r²SCAN ΔSCF on r²SCAN+rVV10 geometries predicts that a surface Mg atom (bonded to 5 O, and to F of the adsorbate; 2.2 Å below the adsorbate-free surface's top heavy atom) beside reacted F2 (split into 2 × F (on Mg)) on bare MgO(100) surface (coverage 0.71 per nm²) (remark: its lab check passed, but had no case like this; its calibration, in a metal, may not carry over; other products may be lower) has a core-level Mg 2p3/2 binding energy (from the vacuum level of the adsorbate-free surface, calibrated to one measured line) of 53.27 eV.